Simulation summary

HfNb3Pt4Ge4 (Pm) by MACE-MPA-0 (machine-learned potential) -> mean atomic volume 16 Å3/atom